Computed values

Crystal, Symmetry, Method, Result
La2Pd5Ag, I4/mmm, r²SCAN, imaginary part of the interband dielectric function at 0.5 eV 0.90; imaginary part of the interband dielectric function at 0.75 eV 0.01; imaginary part of the interband dielectric function at 1 eV 1.2; imaginary part of the interband dielectric function at 1.25 eV 13; imaginary part of the interband dielectric function at 1.5 eV 18; imaginary part of the interband dielectric function at 2 eV 21
orthorhombic ordered SnTe₀.₅S₀.₅, Pmc2₁, r2SCAN+rVV10, effective mass of electrons along the crystallographic b axis 0.18 m_0; effective electron mass in the a direction 0.26 m_0; electron effective mass me* along the c direction 0.52 m_0
orthorhombic FeAl₂TeO₈, Cmmm, r2SCAN+U, stiffness coefficient c11 621 GPa; stiffness coefficient c12 24.9 GPa; stiffness coefficient c13 110 GPa; stiffness coefficient c22 357 GPa; stiffness coefficient c23 155 GPa; stiffness coefficient c33 524 GPa
Cs3CoO4, Pnma, r2SCAN+U, EFG tensor eigenvalue Vzz for Co 0.79 ×10²¹ V/m²; ηQ(Co) 0.26; Co quadrupolar coupling constant CQ (absolute value) 8.07 MHz; frequency of the uppermost Co NQR line 1.72 MHz